Calculated properties

## CaHfO3 on top of GaN
r2SCAN with hybrid band edges results
remark: a learned potential made the glass
valence-band offset (GaN minus CaHfO3): 1.15 eV

## orthorhombic GeSe(100) covered by monoclinic MgWO4(010)
r2SCAN+rVV10 results
work per unit area to separate the interface into two free surfaces: 0.364 J/m²
shortest distance across the interface: 2.93 Å
interfacial dipole: -0.0202 eV

## Pb on top of ZnSe(110)
r²SCAN results
γ_int: 0.301 J/m²

## orthorhombic GdScO3(001) covered by cubic ScPt3(110)
r2SCAN+rVV10 results
shortest distance across the interface: 1.96 Å
interfacial dipole: -0.312 eV

## Pd(111) on Ta2O5(100) (B-type pentoxide structure)
r2SCAN+rVV10 with HSE06 band edges results
Ec − EF at the interface: 1.18 eV

## film of hexagonal BeO(11-20) on trigonal CdAs2O6(10-11)
r2SCAN+rVV10 with HSE06 band edges results
valence-band offset (BeO minus CdAs2O6): 0.141 eV
conduction-band offset (BeO minus CdAs2O6): 5.51 eV

## monoclinic NiPS3(001) covered by cubic Li(110)
r2SCAN+rVV10 results
remark: this method failed a lab check: work of separation
work per unit area to separate the interface into two free surfaces: 0.999 J/m²

## cubic Co2FeGa(111) covered by cubic LaSn3(111)
r2SCAN+rVV10 results
work per unit area to separate the interface into two free surfaces: 2.93 J/m²
shortest distance across the interface: 2.50 Å
work function difference (LaSn3 minus Co2FeGa): -0.484 eV

## tetragonal SrNb4O6(001) on tetragonal ZrSiO4(110)
r2SCAN+rVV10 with HSE06 band edges results
remark: this method failed a lab check: a barrier's change between two metals on one substrate
Ec − EF at the interface: 0.953 eV
EF − Ev at the interface: 5.54 eV

## cubic Au(100) covered by cubic ThP(100)
r2SCAN+rVV10 results
work per unit area to separate the interface into two free surfaces: 2.08 J/m²
shortest distance across the interface: 3.24 Å
work function difference (ThP minus Au): -2.26 eV

## Pm-3m CsPbF3(100) on I4/mmm Ca2ZnN2(001)
r2SCAN+rVV10 results
work per unit area to separate the interface into two free surfaces: 1.18 J/m²
shortest distance across the interface: 2.21 Å
interfacial dipole: 1.22 eV

## Fddd Sc2S3(001) on P42/mnm GeO2(100)
r2SCAN+rVV10 results
work per unit area to separate the interface into two free surfaces: 0.457 J/m²
shortest distance across the interface: 2.17 Å
interfacial dipole: -0.679 eV

## tetragonal Ba4As2O(001) covered by orthorhombic Pd3Te2(010)
r2SCAN+rVV10 results
shortest distance across the interface: 2.41 Å

## hexagonal C(0001) covered by trigonal V6C5(0001)
r2SCAN+rVV10 results
work per unit area to separate the interface into two free surfaces: 0.371 J/m²
shortest distance across the interface: 2.99 Å
work function difference (V6C5 minus C): 1.16 eV

## Ti on top of ZnTe(001)
r²SCAN results
γ_int: 0.163 J/m²

## cubic SrTiO3(100) covered by cubic RbF(100)
r2SCAN+rVV10 results
work per unit area to separate the interface into two free surfaces: 1.68 J/m²
shortest distance across the interface: 2.09 Å
interfacial dipole: -2.44 eV

## cubic Rh(100) covered by cubic La(100)
r2SCAN+rVV10 results
work per unit area to separate the interface into two free surfaces: 4.17 J/m²
shortest distance across the interface: 2.60 Å
work function difference (La minus Rh): -2.41 eV

## N6 Y5 Zr1 in No. 12
r²SCAN results
formation energy from the elements: -1.98 eV/atom

## Fm-3m NaF(100) on P-421m BaS3(001)
r2SCAN+rVV10 results
work per unit area to separate the interface into two free surfaces: 0.154 J/m²
shortest distance across the interface: 2.97 Å
interfacial dipole: -0.401 eV

## Mn1 Ni2 in No. 71
r²SCAN results
formation energy from the elements: -0.13 eV/atom

## Na3 Pd1 in No. 225
r²SCAN results
net magnetization: 0.00 μB per atom

## hexagonal BN(0001) covered by tetragonal HfO2(001)
r2SCAN+rVV10 results
work per unit area to separate the interface into two free surfaces: 0.329 J/m²
shortest distance across the interface: 2.92 Å
interfacial dipole: 0.143 eV

## hexagonal Ru(0001) covered by cubic Ac(111)
r2SCAN+rVV10 results
work per unit area to separate the interface into two free surfaces: 3.31 J/m²
shortest distance across the interface: 2.76 Å
work function difference (Ac minus Ru): -2.01 eV

## film of monoclinic Nb2O5(100) on tetragonal RbAgO(110), coincidence cell 2
r2SCAN+rVV10 with HSE06 band edges results
valence-band offset (Nb2O5 minus RbAgO): -0.302 eV
conduction-band offset (Nb2O5 minus RbAgO): 0.924 eV